Crystal	Method	Energy from the start [eV]
Si: silicon with 3 N added, in charge state −1, structure 81ddc7	r2SCAN meta-GGA	-0.79
HfO2: monoclinic HfO2 with 2 C and 1 N added, and 1 O removed, in charge state +1, structure 098eb8	PBEsol	-2.50
SiO2: α-quartz with 1 C, 1 Na and 1 O added, in charge state +1, structure 7fecce	r2SCAN meta-GGA	-0.11
Cu: the Cu(111) surface with 3 O added, structure c70007	PBEsol	-0.38